Calculated properties

LC-ωPBE run on undercoordinated Si atom with two Si neighbours and one O neighbour near the interface of an Al-doped HfO2/SiO2 stack on Si(001), 0.4 Å into the Si from interface 4, the lower (001) face of Si against SiO2, total charge 0, reaction: Si• + H2 → Si-H + H (remark: one path at one site in one model; an end point may not be fully relaxed; the same calculation in HSE06 missed its lab check) finished: energy of the separated products relative to the separated reactants = 0.78 eV
HISS run on SiO2 on Si(110), Si dangling bond (backed by three Si, a centre of the Pb family) near the interface, 0.9 Å into the Si from interface 1, total charge 0, reaction: Si• + HCl → Si-Cl + H (remark: one path at one site in one model; not checked against measurements) finished: energy of the separated products relative to the separated reactants = 0.71 eV